Calculated properties

[PBE+D3(BJ)] ScNbSe4 (P-6m2, no. 187): formation enthalpy = -0.92 eV/atom
[GGA-PBEsol] NbSi3C2Ge2 (Amm2, no. 38): formation enthalpy = 0.29 eV/atom
[LAK] PbGe3 (P63mc, no. 186) (remark: doubtful: it includes the strain energy of another functional's geometry): formation enthalpy = 0.19 eV/atom
[PET-OMAD-S (machine-learned potential)] YSc2N3 (P21/m, no. 11): formation enthalpy = -1.98 eV/atom